{"formula": "MgZnSeS", "sg": "Pna21, #33", "xc": "revPBE0", "energy of mixing from MgZnS2 and MgZnSe2 in the Pna21 structure [meV/atom]": 1.087}